{"formula": "Ta2Nb2Mo2C3", "sg": "C2/m", "case": "-1.5% biaxial strain in the (001) plane", "xc": "PBEsol", "maximum first-shell bond length around molybdenum [angstrom]": 2.147, "out-of-plane strain normal to (001) [%]": 0.856}
{"formula": "W3MoSe4Te4", "sg": "Pmm2", "xc": "PBE+D3(BJ)", "maximum first-shell bond length around molybdenum [angstrom]": 2.713}
{"formula": "Mo3ReS8", "sg": "Pmm2", "case": "+0.5% uniaxial strain along [100]", "xc": "PBE+D3(BJ)", "maximum first-shell bond length around molybdenum [angstrom]": 2.437, "average transverse strain [%]": -0.108}
{"formula": "molybdenum tin telluride Mo₃SnTe₈", "sg": "Pmm2", "xc": "rev-vdW-DF2", "maximum first-shell bond length around molybdenum [angstrom]": 2.841}